Calculated properties

Within r2SCAN+rVV10, a neutral Si atom on In's site in clean InAs(001)-β2(2×4) (2.96 nm² cell) is found to have a mean length of the Si atom's bonds to the host (in the second atomic layer (a fourfold site)) of 2.43 Å, a mean length of the Si atom's bonds to the host (in the second atomic layer (a threefold site)) of 2.39 Å, a mean Si-host bond length, fourth atomic layer of 2.39 Å and an average Si–host bond length for Si in the sixth atomic layer of 2.40 Å.